Calculated properties

With r2SCAN+rVV10, we obtain for an O atom (bonded to N, and to Ru of the surface) of intact adsorbed N2O on clean RuAl(110) (surface coverage 1.00 nm⁻²) (remark: at best metastable, as a reacted form is lower) an O-N bond distance of 1.35 Å, a bond length between adsorbate O and surface Ru of 2.03 Å and a vertical offset Δz from the highest non-H atom of the pre-adsorption surface of 2.1 Å.
With PBEsol at r2SCAN's lattice, we obtain for the oxygen interstitial in AlN (Cs geometry, charge q = 0) a length of the defect's O-N bond of 1.465 Å.
With r2SCAN+rVV10, we obtain for an O atom (bonded to N, and to Ti of the surface) of intact adsorbed NO on clean TiN(100) (surface coverage 0.86 nm⁻²) an O-N bond distance of 1.32 Å, a bond length between adsorbate O and surface Ti of 1.95 Å and a vertical offset Δz from the highest non-H atom of the pre-adsorption surface of 2.0 Å.
With r2SCAN+rVV10, we obtain for an O atom (bonded to N of the surface) of reacted O3 (split into O2 (on Si) and H2NO (with NH2 from the slab, with no bond to the surface)) on β-Si3N4 (0001) facet functionalized with NH2 at 6.0/nm² and NH at 6.0/nm² (surface coverage 0.67 nm⁻²) (remark: other products may be lower) a bond length between adsorbate O and surface N of 1.26 Å and a vertical offset Δz from the highest non-H atom of the pre-adsorption surface of 1.6 Å.
With r2SCAN+rVV10, we obtain for an O atom (bonded to N) of intact adsorbed N2O on amorphous HfO2 with 6.7 OH groups/nm² (surface coverage 0.84 nm⁻²) (remark: one small patch, and a learned potential made the glass) an O-N bond distance of 1.18 Å and a vertical offset Δz from the highest non-H atom of the pre-adsorption surface of -0.5 Å.